Within DFT (PBEsol), Pt2Ti2GeSi [R3m, no. 160] (-3% biaxial strain parallel to (0001)) (remark: without LO-TO splitting) is found to have a highest optical phonon frequency at Γ of 332 cm-1.
Ag4Rb2KCsTe4 [I4mm, no. 107] was studied in DFT (PBEsol), where its GH equals 10.59 GPa, its Young's modulus (Voigt–Reuss–Hill average) equals 27.33 GPa, its elastic tensor component C11 equals 44.66 GPa, its elastic tensor component C12 equals 12.51 GPa and its elastic tensor component C13 equals 14.16 GPa.
Within PET-OMAD-S (machine-learned potential), ScZr2Zn intermetallic [I-4m2, no. 119] is found to have a min. optical phonon freq. at Γ (imag. as negative) of 108.1 cm-1.
Within rSCAN, Cu3Au-type PbPt3 is found to have an E_f of -0.15 eV per atom.
Within MACE-MPA-0 (machine-learned potential), MoSiB4 [P6/mmm, no. 191] is found to have a min. optical phonon freq. at Γ (imag. as negative) of -235.9 cm-1.
calcium rhodium gold nitride (Ca2RhAuN) [P4/mmm, no. 123] was studied in HSE06 hybrid DFT, where its min. optical phonon freq. at Γ (imag. as negative) equals 42.09 cm-1.
Fe2Mn4SiGe5 [Immm, no. 71] was studied in SevenNet-0 (machine-learned potential), where its GH equals 40.19 GPa, its Young's modulus (Voigt–Reuss–Hill average) equals 109.6 GPa, its largest normal-mode wavenumber at the simulation cell's Brillouin-zone center equals 316.5 cm-1, its alloy formation enthalpy from the Cmmm parent compounds Mn2FeGe3 and Mn2FeSi3 equals 5.677 meV/atom, its Poisson's ratio νH in the Hill approximation equals 0.363 and its longitudinal sound velocity vl (polycrystalline) equals 5.272 km s⁻¹.
Within HSE06 hybrid DFT, chalcopyrite zinc germanium diarsenide (ε_biax = +3.6% in the (001) plane, all other strains zero) is found to have a calculated Eg (direct) of 0.433 eV, a total energy per atom referenced to zero strain of 26.36 meV/atom and a mean in-plane stress σ∥ (positive = tensile) of 4.800 GPa. When unstrained ZnGeAs2 (chalcopyrite, I-42d) is measured, the band gap is 1.15 eV (300 K).